| Crystal | Space group | Functional | Result |
|---|---|---|---|
| Rh6Zn5Si | Immm | DFT (r2SCAN) | color coordinate L* 76; CIELAB a* -2; b* -1; C* 2 |
| Pu$_{2}$YTl$_{3}$Se$_{6}$ | C2/m | r2SCAN+rVV10 shifted to the HSE06 gap | calculated absorption threshold measured from the band-gap energy 0.12 eV; direct optical absorption onset E$_{onset}$ at 10 μm⁻¹ 3.21 eV; absorption coefficient at 589 nm from direct transitions 1.1 per μm; photovoltaic efficiency limit of a 0.5 μm film from direct optical transitions 18.1 % |